| formula | space group | system | functional | result | expt. |
|---|---|---|---|---|---|
| PtS$_2$Se$_2$Zr | P3m1, #156 | with the lattice vectors of TiPtS$_2$Se$_2$ | GW (G0W0 from r2SCAN) | calculated lowest direct band-gap energy E$_{dir}$ 1.482 eV | - |
| Al$_4$CN$_2$O | I$\bar{4}$2m, #121 | - | BLYP | calculated lowest direct band-gap energy E$_{dir}$ 2.797 eV | - |
| LiZrIrSn | F-43m | - | HSE06 | calculated lowest direct band-gap energy E$_{dir}$ 2.653 eV; hole effective mass (harmonic mean over directions) 0.597 m_0 | - |
| CuFr$_5$O$_2$Se | P4/mmm, #123 | with the lattice vectors of Fr$_5$CuO$_2$Po | r2SCAN+D3(BJ)-ATM | calculated lowest direct band-gap energy E$_{dir}$ 0.528 eV | - |
| Ba$_2$O$_6$SbY | Fm$\bar{3}$m, #225 | with the lattice vectors of Ba$_2$ScSbO$_6$ | GW (G0W0 from r2SCAN) | calculated lowest direct band-gap energy E$_{dir}$ 6.535 eV | - |
| MgCd2Zn3Te6 | Pmm2 | - | DD-RSH-CAM | calculated lowest direct band-gap energy E$_{dir}$ 2.362 eV | - |
| CsCa2TaO5 | Immm | - | HSE06 | calculated lowest direct band-gap energy E$_{dir}$ 4.920 eV; VRH shear modulus G 60.55 GPa; E$_{Hill}$ 154.3 GPa; Poisson's ratio from the Hill-averaged bulk and shear moduli 0.274; longitudinal sound velocity v$_l$ (polycrystalline) 5.788 km s⁻¹; v$_t$ (polycrystal) 3.228 km s⁻¹ | - |
| AlB$_2$GaN$_4$ | R3m, #160 | - | mBEEF | calculated lowest direct band-gap energy E$_{dir}$ 4.092 eV | - |
| Cd$_4$MgSe$_2$Te$_3$ | R3m, #160 | under 2 GPa pressure | B3PW91 | calculated lowest direct band-gap energy E$_{dir}$ 1.641 eV | - |
| Au$_4$Cs$_2$KRbSe$_4$ | Imm2, #44 | +1% [100] uniaxial strain | HSE06 | calculated lowest direct band-gap energy E$_{dir}$ 2.892 eV | - |
| Al4PAsSb2 | R3m | +3.6% shear strain between [1-100] and [11-20] | PBEsol | calculated lowest direct band-gap energy E$_{dir}$ 0.313 eV | - |
| Hg$_5$MgSe$_4$Te$_2$ | P3m1, #156 | biaxially strained by +2% in the (0001) plane, cell otherwise fixed | LC-ωPBE | calculated lowest direct band-gap energy E$_{dir}$ 4.142 eV; strain energy 9.420 meV atom⁻¹; average of the two in-plane principal stresses (tension taken as positive) 2.483 GPa | - |
| SrFI | P4/nmm | - | evGW0@r2SCAN | calculated lowest direct band-gap energy E$_{dir}$ 7.077 eV | - |
| GaN | - | - | DD-r2SCANH | calculated lowest direct band-gap energy E$_{dir}$ 3.546 eV | band gap = 3.4 eV (2H) |
| diamond-cubic Ge | Fd-3m | at 3 GPa | LDA | calculated lowest direct band-gap energy E$_{dir}$ 0.678 eV | - |
| vacancy-ordered double perovskite Cl$_6$PdRb$_2$ | - | - | WC | calculated lowest direct band-gap energy E$_{dir}$ 1.207 eV | - |
| RbMgCl3 | Pm-3m | -1% biaxial strain in the (110) plane | r2SCAN+D4 | calculated lowest direct band-gap energy E$_{dir}$ 5.653 eV | - |
| AlAs$_4$BGa$_2$ | P$\bar{4}$2m, #111 | - | HSE06 | calculated lowest direct band-gap energy E$_{dir}$ 1.741 eV; hole effective mass (harmonic mean over directions) 0.206 m_0 | - |
| Li2NaTaS4 | P-42m | +1.5% biaxial strain in the (001) plane | evGW@r2SCAN | calculated lowest direct band-gap energy E$_{dir}$ 6.700 eV | - |
| CdZn2SSe2 | Imm2 | - | PBEsol | calculated lowest direct band-gap energy E$_{dir}$ 0.971 eV | - |
| Mg2Cd2HgSeTe4 | Cm | -2% biaxial strain in the (010) plane | DSH | calculated lowest direct band-gap energy E$_{dir}$ 1.959 eV | - |
| BaSr5Si2O10 | Fmm2 | -1.2% biaxial strain in the (001) plane | GW (G0W0 from r2SCAN) | calculated lowest direct band-gap energy E$_{dir}$ 5.683 eV | - |
| MgCdH2O2F2 | Pm | - | PBEsol+D3(BJ) | calculated lowest direct band-gap energy E$_{dir}$ 2.848 eV | - |
| Cd$_4$MgS$_3$Te$_2$ | I$\bar{4}$m2, #119 | - | HSE06 | calculated lowest direct band-gap energy E$_{dir}$ 1.792 eV | - |